B hopping along Si²⁺-O-Si⁴⁺ at a Si(001)/SiO2 interface, model A (across 27: Si-O-Si 161°) at -3.0% strain with charge +1 | PET-MAD (a learned potential) | form. energy (ref. atom in c-Si and same-charge host): 3.25 eV | migration barrier: 0.781 eV
H jump along Si(0)-Si(+1)-O (entry 16, Si-Si distance 2.34 Å, Si-O-Si angle 139°) in model A of the Si(001)-SiO2 interface with a net charge of +1 | HSE06 (CP2K, on a learned potential's structure) | form. energy (ref. atom in c-Si and same-charge host): -1.22 eV | ΔE of the hop: -0.382 eV
H hopping along Ga(for Si⁰)-Si³⁺-O at a Si(110)/SiO2 interface, model H (entry 52: Si-Si 2.31 Å, Si-O-Si 146°) at +1.0% strain with charge +1 | PET-MAD (a learned potential) | form. energy (ref. atom in c-Si and same-charge host): -1.57 eV | ΔE of the hop: 1.03 eV